hexagonal La2O3 (P-3m1), vanadium (V, which isn't a vacancy) on La's site, charge 0, spin 1, about C3v symmetry, nucleus: O with 1 V at 1.97 Å and 3 La at 2.36 Å, 1.97 Å from the atom with the most spin; r²SCAN on HSE06 geometries (remark: in a test radical the isotropic part was over 25% off the all-electron value); ¹⁷O Fermi contact term -2.50 MHz; A_dip(¹⁷O) (A∥ = A_iso + 2A_dip) 2.37 MHz
clean Ru(0001) surface, C atom (bonded to 2 H, N and C) of intact adsorbed (3-aminopropyl)triethoxysilane, adsorbate coverage of 0.63 per nm²; RPBE ΔSCF on r²SCAN+rVV10 geometries (remark: its lab check passed, but had no case like this); binding energy of the C 1s photoemission line (zero at the Fermi level, calibrated using one measured line) 286.21 eV
bare Ir(111) surface, ordered monolayer of the amine C12H27N (R-NH2 → RNH2*, R = dodecyl); optB88-vdW on rev-vdW-DF2 geometries (remark: this kind of calculation missed its lab check); surface density that minimises the energy per adsorbed molecule (3.93, 4.49 and 5.24 compared) 3.93 molecules/nm²
Si (Fd-3m), interstitial Na at the Frank partial of interstitial type, Burgers vector 1/3⟨111⟩, line along ⟨110⟩, fault plane (111), core structure: 5/7 ring, with every atom fourfold, one defect per 15.4 Å of line; HSE06 on r²SCAN geometries (remark: the same calculation in r2SCAN missed its lab check); binding energy to the dislocation in charge state +1 (positive = attractive) 1.09 eV
a-Ga-Zn-O (cation ratio Ga:Zn = 5:1), O atom (bonded to 2 Ga and 1 Zn at 1.84 to 2.03 Å), quenched sample no. 7, free of defects; r²SCAN (remark: such values missed their lab check; a learned potential made the glass); C_Q(¹⁷O) -5.48 MHz; η (EFG) 0.72
wurtzite AlN, defect pair of B replacing Al and Li replacing Al, defect charge -1, electron spin 1/2, point symmetry ~C1; PBEsol on HSE06 geometries; total aluminum spin population 0.02 electrons; total boron spin population -0.01 electrons; total lithium spin population 0.02 electrons; total nitrogen spin population 0.96 electrons
a-In-Zn-O (cation ratio In:Zn = 1:1), O atom (bonded to 3 In and 1 Zn; 3.81 Å from the defect) at interstitial H (charge -1; as H on metal; nearest metals In at 1.8 Å, Zn at 2.6 Å, In at 3.1 Å, Zn at 3.1 Å and Zn at 3.1 Å); HSE06 on r²SCAN geometries (remark: such values missed their lab check; a learned potential made the glass; usually not the lowest form at this charge); C_Q(¹⁷O) 2.92 MHz
a-In-Zn-O (cation ratio In:Zn = 5:1), O atom (bonded to 4 In at 2.10 to 2.26 Å), quenched sample no. 4, free of defects; HSE06 on r²SCAN geometries (remark: such values missed their lab check; a learned potential made the glass); C_Q(¹⁷O) 1.45 MHz
stack of α-In2Se3-type In2S3 (fourfold side up), α-In2Se3-type In2S3 (fourfold side down) and α-In2Se3-type In2S3 (fourfold side down) (bottom to top) in AcBbA BcCaB CaAbC stacking, atomic planes listed from the bottom, A/B/C for anions and a/b/c for cations; rev-vdW-DF2 (remark: not checked against measurements; rough, as the gap is nearly or fully closed; this method probably binds layers somewhat too strongly); areal binding energy per interlayer interface 16.22 meV/Å^2
otherwise H-covered Ge(001)-2×1, reaction Si3H8(g) → SiH(SiH3)2* + H* (dissociative adsorption; SiH(SiH3)2 goes to the Ge atom and H to the Sn atom) at the two atoms of one dimer (bare Ge and bare Sn), 2.56 nm² cell; rev-vdW-DF2//r²SCAN+rVV10 (remark: not checked against measurements); adsorption energy prior to reaction, negative for binding -0.56 eV; energy of the product relative to the separated reactants -1.26 eV
(100) HfF4, ligand transfer F* + Sn(CH3)4 → CH3* + SnF(CH3)3, which hands CH3 to a top Hf atom (originally bonded to 6 F), 1.52 nm² supercell; rev-vdW-DF2//r²SCAN+rVV10 (remark: not checked against measurements); pre-reaction adsorption energy, negative for a bound state -0.33 eV; energy of reaction between the separated reactants and the separated products 1.18 eV; reaction energy to the adsorbed products, referenced to the separated reactants, excluding desorption -0.32 eV; desorption energy of the volatile product 1.50 eV
wurtzite GaN (#186), defect pair of In replacing Ga and the N self-interstitial, total magnetic moment 1 μB for q = 0 and 0 μB for q = -1; HISS (remark: the pair isn't bound at some charges); configuration coordinate displacement ΔQ for the 0/-1 transition 2.77 amu^½ Å; maximum ionic displacement between the 0 and -1 charge states 0.24 Å
SiO2-capped Si0.75Ge0.25(110) pseudomorphically strained to silicon, O atom (bonded to 1 B at 1.36 Å and 1 Si at 1.63 Å with an angle of 141°; bonded to the added B; 1.7 Å into the amorphous SiO2 from the interface) at a Si dangling bond (backed by two O and one Si) with B in place of the Si (charge 0; 1.1 Å into the amorphous SiO2 from the interface) in a stack; PBEsol ΔSCF on HSE06 geometries (remark: atoms' shifts narrowly missed their lab check; one small model of the interface); O 1s CLS vs. mean BE inside defect-free a-SiO2 -0.36 eV; O 1s ΔBE (initial-state part, ref. mean BE inside a-SiO2 without the defect) 0.33 eV; final-state contribution to the O 1s core-level shift relative to the mean line inside defect-free amorphous SiO2 -0.69 eV
wurtzite ZnO (P63mc), Tc on Zn's site, net spin 3 μB at charge +2 and 4 μB at charge +1, in a metastable form at charge +2; DD-r²SCAN (remark: such values missed their lab check); PL FWHM (0 K, hole capture, initial charge +1) 0.49 eV
bare Mo(110), gain peak (mostly the scissor of CH2 bonded to two Mo and N) in the infrared difference spectrum (after less before, reacting groups only, field normal to the surface, 20 cm-1 line width) of the step NMe2* → MeN=CH2* + H* (earlier: NMe2 is adsorbed alone), 1.1 nm² cell; r²SCAN+rVV10 (remark: such values missed their lab check in r2SCAN+rVV10; the product may have lower forms); harmonic frequency 1436 cm⁻¹
amorphous phase of In-Ga-Zn-O with 5:1:3 cation stoichiometry, O atom (of a hydroxyl; neighbours Zn at 2.20 Å (which has 5 O), In at 2.25 Å (6 O), In at 2.32 Å (5 O), In at 2.46 Å (6 O); H at 0.975 Å; 0.98 Å from the defect) at interstitial H (charge +1; as a hydroxyl; nearest metals Zn at 2.6 Å, In at 2.6 Å, In at 2.7 Å, In at 2.7 Å and In at 2.8 Å); LAK with a full core hole on r²SCAN geometries (remark: such values missed their lab check; a learned potential made the glass); chemical shift of the O K absorption edge onset vs. the same atom with the defect absent 2.24 eV; O K-edge absorption centroid shift relative to the same atom without the defect 1.01 eV